Computed values

formula; symmetry; system; theory; remark; result
hydroxylated α-Al2O3(0001) slab bearing 15.3 bridging OH per square nanometer of surface; -; band of the C-H stretch of CH bonded to two C and Ru (5 modes per cell) at the reacting site after the step O-H* + RuCp2 → O-Ru(C5H5)* + CpH, 1.4 nm² cell; r2SCAN+rVV10; "such values missed their lab check in r2SCAN+rVV10; the product may have lower forms"; "intensity-weighted harmonic frequency ΣI_iω_i/ΣI_i 3189 cm⁻¹; fundamental frequency in the Morse oscillator model 3060 cm⁻¹; ν̃_harm with H replaced by ²H 2363 cm⁻¹"
orthorhombic Hf0.5Zr0.5O2(100) on amorphous SiO2; -; "Zr atom (bonded to 1 H at 1.90 Å and 6 O at 2.16 to 2.30 Å; bonded to the added H; 1.3 Å into the orthorhombic Hf0.5Zr0.5O2 from the interface) at an O vacancy with added 2 H (charge -2; 0.1 Å into the amorphous SiO2 from the interface) in a stack"; HSE06; "one small model of the interface; the alloy is an ordered stand-in"; net charge on Zr from ground-state IAO population analysis 1.23 e
amorphous In-Ga-Zn oxide (In:Ga:Zn = 4:1:1); -; "O atom (neighbours In at 2.10 Å (which has 6 O), In at 2.13 Å (6 O), In at 2.18 Å (5 O), In at 2.39 Å (4 O); 3.07 Å from the defect) at an O vacancy (charge 0; the missing O was bonded to 4 In; nearest metals In at 1.9 Å, In at 2.2 Å, In at 2.3 Å, In at 2.7 Å and In at 3.9 Å), 1 eV broadening, energy scale calibrated to ZnO's measured peak"; r2SCAN with a full core hole; "not checked against measurements; a learned potential made the glass"; "oxygen K-edge photoabsorption cross section at peak 1 of 2 0.54 Mb; O K-edge absorption cross section at the 2nd of 2 peaks 1.10 Mb"
monoclinic ZrO2; P21/c; Zr-site Ir, net spin 3 μB at charge +2 and 2 μB at charge +1; HISS; "the spin is unsure; the host also self-traps holes; such barriers missed their lab check, and real ones can be far lower"; "classical thermal barrier for hole capture from the 1D configuration-coordinate model, starting charge state +1 0.06 eV; hole capture barrier from Marcus theory (initial charge state +1) 0.04 eV"